Simulation summary

Task: estimate the r²SCAN molecular dynamics result for one impact of a neutral 50 eV Ar atom on Si(111) with one CH3 on each top-layer Si atom (incident along the normal, on a line that passes 1.03 Å from H 2.3 Å above the top and 1.30 Å from H 2.3 Å above the top, slab at 0 K) (remark: the slab is thin for this impact; one trajectory, not a mean).
Answer: kinetic energy of the atoms that stay (at the run's end, after 360 fs) 11.71 eV, gain in potential energy (at the run's end, after 360 fs) 24.12 eV and energy carried off by the damping that stands for the surrounding solid (at the run's end, after 360 fs) 11.36 eV